Crystal & Symmetry & Case & Theory & Remark & ΔEf [eV] \\
\hline
Ga2NP & P3m1 & neutral N interstitial, 36-atom cell, from the pure elements & DFT-PBEsol & - & 1.88 \\
Al₃YO₆ & R3, rhombohedral & Hᵢ⁰ center, 40-atom simulation cell, with respect to the elemental phases & revTPSS & doubtful: it includes the strain energy of another functional's geometry & 3.69 \\